HSE gives tetragonal BaNb7O9 (barium niobium oxide) (space group P4/mmm, no. 123) a DOS within ~0.4 eV of E_F of 0.153 states/eV per atom.